First-principles data

| Compound | Space group | Case | Theory | Remark | Result |
|---|---|---|---|---|---|
| Ga$_3$PAs$_2$ | P3m1, no. 156 | neutral missing As atom (site 1 of 4), 36-atom cell | MS2 | doubtful: the moment doesn't fit the electron count, so bands are partly filled on this k-mesh | calculated HOMO-LUMO energy gap ΔE$_{HL}$ 0.000 eV |
| FeCo$_5$ | P2/m, no. 10 | (001) surface plane, 6.0 Å film | EAM (force field) | - | surface formation energy 1.96 J m⁻² |
| MgZn$_2$O$_3$ | Cmc2$_1$, no. 36 | (110) surface plane, 9.7 Å film | rigid-ion Morse (force field) | - | surface formation energy 1.28 J m⁻² |
| TaWO$_4$ | - | (100)-cut slab, about 10 Å thick ({110} on the underlying tetragonal axes) | DFT (PBE) | - | vacuum work function 4.19 eV |
| antifluorite K$_2$S | - | - | DFT (PBE) | - | shear modulus (VRH average) 9.63 GPa; VRH Young's modulus 24.59 GPa; elastic stiffness constant C$_{11}$ 34.07 GPa; elastic stiffness constant C$_{12}$ 10.44 GPa; elastic stiffness constant C$_{44}$ 8.40 GPa; ν$_{VRH}$ 0.276 |
| InGa3Se2S2 | P3m1 | As substituting for Se (site 1 of 2), 1 in 8 | PBE+D3(BJ) | doubtful: the moment doesn't fit the electron count, so bands are partly filled on this k-mesh | total magnetic moment per cell 0.557 Bohr magnetons; largest atomic spin magnetic moment 0.056 Bohr magnetons |
| SnSiGeO$_6$ | P1, no. 1 | - | HSE06 hybrid DFT | doubtful: it includes the strain energy of another functional's geometry | mixing enthalpy with respect to C2 SnSi$_2$O$_6$ and C2 SnGe$_2$O$_6$ 3.451 meV/atom |
| Zr$_3$Si$_3$N$_8$ | R3, no. 146 | neutral missing Si atom, 28-atom cell, from the pure elements | r2SCAN meta-GGA | doubtful: it includes the strain energy of another functional's geometry | defect formation enthalpy ΔH$_f$ 7.02 eV |
| alpha-Sr$_2$VO$_4$ | - | (001) surface plane, 12.8 Å film | DFT (PBE) | - | surface formation energy 0.60 J m⁻² |
| MgZnO$_2$ | Cm, no. 8 | (010) surface plane, 6.5 Å film | DFT (PBEsol) | - | electron affinity 3.62 eV |
| Cd2Zn6S6TeSe | Pm | - | BLYP+D3 | - | hole effective mass (harmonic mean over directions) 0.326 m₀; mixing enthalpy with respect to R3m CdZn$_3$S$_3$Se and R3m CdZn$_3$S$_3$Te 0.643 meV/atom |
| Y$_2$AlGaO$_6$ | R-3, no. 148 | - | r2SCAN meta-GGA | doubtful: it includes the strain energy of another functional's geometry | formation energy -3.32 eV atom⁻¹ |